DFT results

When Ba4ZrSnO8 (Cmmm) is calculated with r²SCAN, the density is 6.32 g/cm³, the energy above competing phases is -7 meV/atom and the cohesive energy is 5.85 eV/atom.